Calculated properties

We ran TASK on RhTe (space group P6₃/mmc, #194) (remark: not checked against measurements) and found that its product ρλ of resistivity and mean free path (constant mean free path, along a) is 12.3 ×10⁻¹⁶ Ω m², its product ρλ of resistivity and mean free path (constant mean free path, along c) is 7.88 ×10⁻¹⁶ Ω m² and its product ρλ of resistivity and mean free path (constant mean free path, averaged over directions) is 10.4 ×10⁻¹⁶ Ω m².

When TiIrSi (space group Pnma, #62) (r2SCAN structure, axes b < a < c) is calculated with r2SCAN + SOC, the product ρλ of resistivity and mean free path (constant mean free path, along a) is 24.9 ×10⁻¹⁶ Ω m², the product ρλ of resistivity and mean free path (constant mean free path, along b) is 17.4 ×10⁻¹⁶ Ω m², the product ρλ of resistivity and mean free path (constant mean free path, along c) is 16.4 ×10⁻¹⁶ Ω m² and the product ρλ of resistivity and mean free path (constant mean free path, from the conductivity's mean over directions) is 18.9 ×10⁻¹⁶ Ω m².